First-principles data

Formula & Symmetry & Case & Method & Density of states within about 0.4 eV of the Fermi level [states/eV per atom] \\
\hline
Al$_{13}$Os$_4$ & #2 & neutral Al vacancy (site 4 of 7), 34-atom cell & DFT-PBE & 0.326 \\